DFT results

formula & system & method & Zn–C(ligand) bond length [Å] & d$_{min}$(Zn–OH2) [Å] & longest Zn–water bond distance [Å] \\
\hline
aqueous [Zn(CN)(H2O)5]⁺ & octahedral, singlet, ligand bound by 1 C; ligand, in any protonation state: cyanide & B3LYP-D4/C-PCM with no outer waters & 2.051 & 2.172 & 2.194 \\